Mg2PtAg (P4/mmm, #123) by DFT (LDA) (remark: doubtful: it includes the strain energy of another functional's geometry) => formation energy -0.54 eV per atom
LaAgZn2Al (Imm2) by DFT-HSE06 => N(E) within ~0.2 eV of E_F 0.539 states/eV per atom
PtNiCu2 (Pmm2, #25) by r2SCAN-L => net magnetic moment μ 0.13 μB/atom
GeInSbSe (P3m1, #156) by rVV10 => lowest ω_opt(Γ) (< 0 if imaginary) 37.98 cm^-1
SrLiO2 (P4/mmm, #123), at the lattice parameters of SrAgO2 by r2SCAN+D3(BJ)-ATM (remark: doubtful) => intraband plasma energy for polarisation parallel to the c axis 1.169 eV, c-axis resistivity–mean free path product 49.32 10⁻¹⁶ Ω m²
KAgSnF6 (P312, #149) by DFT (LDA) => conduction-band effective mass 0.63 m0
MgBeZn2O4 (I-42m, #121) by SevenNet-l3i5 (machine-learned potential) => elastic stiffness constant C44 86.21 GPa, Poisson's ratio from the Hill-averaged bulk and shear moduli 0.327, polycrystalline longitudinal elastic wave velocity v_l 6.997 km s⁻¹, S-wave velocity of the polycrystalline material 3.545 km s⁻¹, Debye temperature from elastic wave velocities 536.0 K
hexagonal Mn3Ge (P63/mmc, #194) by DFT-r2SCAN (remark: without LO-TO splitting) => top zone-centre optical mode 275 cm^-1